Simulation summary

We ran DFT-r2SCAN on the interface between NbSn₂ and AlGaN₂(0001) and found that its interfacial energy per unit area (γ_int) is 1.43 J m-2.